{"formula": "Pt2PdSi4(10-11) surface", "sg": "R-3m", "case": "9.9 Å thin film", "xc": "HISS", "work function Φ [eV]": 5.07}
{"formula": "Zr2CoGe2(010) surface", "sg": "C2/m", "case": "3.9 Å thin film", "xc": "r2SCAN+rVV10", "work function Φ [eV]": 4.39}
{"formula": "Sr2CaMg3", "case": "(110) film, about 9 Å thick (on the ordered crystal's own axes), with Ba for the outermost Ca", "xc": "HSE", "work function Φ [eV]": 2.77}
{"formula": "RuRh5Al6(001) surface", "sg": "Immm", "case": "6.3 Å thin film", "xc": "MGGAC", "work function Φ [eV]": 4.76}
{"formula": "Ti2NbGe6", "case": "(001) thin film, ~14 Å thick ({0001} of the parent hexagonal lattice), outermost Ti replaced by Hf", "xc": "HSE", "work function Φ [eV]": 3.72}
{"formula": "PdAuSnBi", "sg": "P3m1", "case": "(11-20) surface, 6.4 Å film", "xc": "HSE", "work function Φ [eV]": 4.41}
{"formula": "FrSnAs(10-10) surface", "sg": "P6_3mc", "case": "14.6 Å thin film", "xc": "BEEF-vdW", "work function Φ [eV]": 3.13}
{"formula": "TaPtCuZn(110) surface", "sg": "F-43m", "case": "4.3 Å thin film", "xc": "GGA-PBEsol", "work function Φ [eV]": 4.77}
{"formula": "Mg3Ir2PdIn3(10-10) surface", "sg": "P-62m", "case": "6.6 Å thin film", "xc": "HSE", "work function Φ [eV]": 4.14}
{"formula": "Y3Ni2AuIn3(10-10) surface", "sg": "P-62m", "case": "13.0 Å thin film", "xc": "GGA-PBEsol", "work function Φ [eV]": 3.49}
{"formula": "Sc3IrGa2Al3", "case": "(10-10) thin film, thickness t ≈ 12 Å (ordered-cell indices), In substitution at the outermost Ga sites", "xc": "BEEF-vdW", "work function Φ [eV]": 3.97}
{"formula": "Fe4Co3Pd(110) surface", "sg": "I4_1/amd", "case": "6.1 Å thin film", "xc": "r²SCAN", "work function Φ [eV]": 4.87}
{"formula": "SrLa2Sn2(100) surface", "sg": "P4/mbm", "case": "13.5 Å thin film", "xc": "r²SCAN", "work function Φ [eV]": 3.57}
{"formula": "Sr3As2(100) surface", "sg": "Immm", "case": "9.1 Å thin film", "xc": "r²SCAN", "work function Φ [eV]": 2.95}
{"formula": "MnIr2Al4(0001) surface", "sg": "R-3m", "case": "20.1 Å thin film", "xc": "rev-vdW-DF2", "work function Φ [eV]": 4.32}
{"formula": "ZrNi2Si(10-10) surface", "sg": "P6_3/mmc", "case": "10.2 Å thin film", "xc": "GGA-PBEsol", "work function Φ [eV]": 3.73}